Q: What does r²SCAN+rVV10//rev-vdW-DF2 give for Ru(dmpd)2 adsorbed on Ru(0001) (dmpd: 2,4-dimethylpentadienyl) (remark: the same calculation in rev-vdW-DF2 missed its lab check on binding energies)?
A: The ΔG_ads (harmonic approximation, 200 °C, 10 Pa) is -0.23 eV, the ΔG_ads (harmonic approximation, 300 °C, 10 Pa) is 0.06 eV and the ΔG_ads (harmonic approximation, 400 °C, 10 Pa) is 0.34 eV.

Q: What does r²SCAN+rVV10//rev-vdW-DF2 give for Si2H6 on (010)-oriented NiSi with a mixed Ni/Si terminating layer (crystal axes chosen so that b < a < c) (remark: the same calculation in rev-vdW-DF2 missed its lab check on binding energies)?
A: The ΔG_ads (harmonic approximation, 200 °C, 10 Pa) is 0.08 eV, the ΔG_ads (harmonic approximation, 300 °C, 10 Pa) is 0.32 eV and the ΔG_ads (harmonic approximation, 400 °C, 10 Pa) is 0.57 eV.

Q: What does RPBE//rev-vdW-DF2 give for SiFI3 adsorbed on the Si-terminated Mo3Si(110) surface (remark: the same calculation in rev-vdW-DF2 missed its lab check on binding energies; some starts fell apart, so it may be short-lived)?
A: The ΔG_ads (harmonic approximation, 200 °C, 10 Pa) is 0.58 eV, the ΔG_ads (harmonic approximation, 300 °C, 10 Pa) is 0.85 eV and the ΔG_ads (harmonic approximation, 400 °C, 10 Pa) is 1.11 eV.

Task: estimate the rev-vdW-DF2 result for CH3CCH adsorbed on Ir(111) (remark: this method missed its lab check on binding energies).
Answer: ΔG_ads (harmonic approximation, 200 °C, 10 Pa) -1.71 eV, ΔG_ads (harmonic approximation, 300 °C, 10 Pa) -1.44 eV and ΔG_ads (harmonic approximation, 400 °C, 10 Pa) -1.17 eV

Task: estimate the r²SCAN+rVV10//rev-vdW-DF2 result for Al(C2H5)2(acac) adsorbed on Al-terminated RuAl(100) (acac: acetylacetonate) (remark: the same calculation in rev-vdW-DF2 missed its lab check on binding energies).
Answer: ΔG_ads (harmonic approximation, 200 °C, 10 Pa) -1.11 eV, ΔG_ads (harmonic approximation, 300 °C, 10 Pa) -0.77 eV and ΔG_ads (harmonic approximation, 400 °C, 10 Pa) -0.43 eV

Task: estimate the r²SCAN+rVV10//rev-vdW-DF2 result for CH3CHO/Mo(110) (remark: the same calculation in rev-vdW-DF2 missed its lab check on binding energies).
Answer: ΔG_ads (harmonic approximation, 200 °C, 10 Pa) -1.08 eV, ΔG_ads (harmonic approximation, 300 °C, 10 Pa) -0.81 eV and ΔG_ads (harmonic approximation, 400 °C, 10 Pa) -0.54 eV

Task: estimate the optB88-vdW//rev-vdW-DF2 result for CH3CH(CH3)CH3 adsorbed on N-terminated ε-TaN(10-11) (remark: the same calculation in rev-vdW-DF2 missed its lab check on binding energies).
Answer: ΔG_ads (harmonic approximation, 200 °C, 10 Pa) 0.40 eV, ΔG_ads (harmonic approximation, 300 °C, 10 Pa) 0.64 eV and ΔG_ads (harmonic approximation, 400 °C, 10 Pa) 0.87 eV

Task: estimate the RPBE//rev-vdW-DF2 result for AlH2Cl adsorbed on the Al-terminated Al3Ta(110) surface (remark: the same calculation in rev-vdW-DF2 missed its lab check on binding energies).
Answer: ΔG_ads (harmonic approximation, 200 °C, 10 Pa) -0.33 eV, ΔG_ads (harmonic approximation, 300 °C, 10 Pa) -0.07 eV and ΔG_ads (harmonic approximation, 400 °C, 10 Pa) 0.19 eV

Task: estimate the optB88-vdW//rev-vdW-DF2 result for CH3CH2CH3/Rh(111) (remark: the same calculation in rev-vdW-DF2 missed its lab check on binding energies).
Answer: ΔG_ads (harmonic approximation, 200 °C, 10 Pa) 0.56 eV, ΔG_ads (harmonic approximation, 300 °C, 10 Pa) 0.78 eV and ΔG_ads (harmonic approximation, 400 °C, 10 Pa) 1.00 eV

Q: What does optB88-vdW//rev-vdW-DF2 give for MoOBr2 adsorbed on the Si-terminated Mo5Si3(110) surface (remark: the same calculation in rev-vdW-DF2 missed its lab check on binding energies)?
A: The ΔG_ads (harmonic approximation, 200 °C, 10 Pa) is -2.61 eV, the ΔG_ads (harmonic approximation, 300 °C, 10 Pa) is -2.29 eV and the ΔG_ads (harmonic approximation, 400 °C, 10 Pa) is -1.97 eV.

Task: estimate the r²SCAN+rVV10//rev-vdW-DF2 result for MoOI4 adspecies on the Si termination of tetragonal MoSi2(112) (remark: the same calculation in rev-vdW-DF2 missed its lab check on binding energies; the surface itself rearranges; some starts fell apart, so it may be short-lived).
Answer: ΔG_ads (harmonic approximation, 200 °C, 10 Pa) -3.22 eV, ΔG_ads (harmonic approximation, 300 °C, 10 Pa) -2.92 eV and ΔG_ads (harmonic approximation, 400 °C, 10 Pa) -2.63 eV

Task: estimate the r²SCAN+rVV10//rev-vdW-DF2 result for CH3C(CH3)O adsorbed on the silicon-terminated (021) face of the C49 polymorph of TiSi2 (a axis shortest, b axis longest) (remark: the same calculation in rev-vdW-DF2 missed its lab check on binding energies; the surface itself rearranges).
Answer: ΔG_ads (harmonic approximation, 200 °C, 10 Pa) -0.12 eV, ΔG_ads (harmonic approximation, 300 °C, 10 Pa) 0.17 eV and ΔG_ads (harmonic approximation, 400 °C, 10 Pa) 0.46 eV

Q: What does rev-vdW-DF2 give for Al/Ni-terminated NiAl(110) with adsorbed AlH2F (remark: this method missed its lab check on binding energies)?
A: The ΔG_ads (harmonic approximation, 200 °C, 10 Pa) is -0.70 eV, the ΔG_ads (harmonic approximation, 300 °C, 10 Pa) is -0.44 eV and the ΔG_ads (harmonic approximation, 400 °C, 10 Pa) is -0.19 eV.

Q: What does RPBE//rev-vdW-DF2 give for Al/Rh-terminated RhAl(110) with adsorbed NO (remark: the same calculation in rev-vdW-DF2 missed its lab check on binding energies)?
A: The ΔG_ads (harmonic approximation, 200 °C, 10 Pa) is 0.05 eV, the ΔG_ads (harmonic approximation, 300 °C, 10 Pa) is 0.29 eV and the ΔG_ads (harmonic approximation, 400 °C, 10 Pa) is 0.53 eV.

Task: estimate the r²SCAN+rVV10//rev-vdW-DF2 result for SiF4 adsorbed on Si-terminated TaSi2(10-12) (remark: the same calculation in rev-vdW-DF2 missed its lab check on binding energies).
Answer: ΔG_ads (harmonic approximation, 200 °C, 10 Pa) 0.81 eV, ΔG_ads (harmonic approximation, 300 °C, 10 Pa) 1.01 eV and ΔG_ads (harmonic approximation, 400 °C, 10 Pa) 1.22 eV

Task: estimate the r²SCAN+rVV10//rev-vdW-DF2 result for WBr3 adspecies on the Si termination of tetragonal WSi2(112) (remark: the same calculation in rev-vdW-DF2 missed its lab check on binding energies).
Answer: ΔG_ads (harmonic approximation, 200 °C, 10 Pa) -4.20 eV, ΔG_ads (harmonic approximation, 300 °C, 10 Pa) -3.91 eV and ΔG_ads (harmonic approximation, 400 °C, 10 Pa) -3.62 eV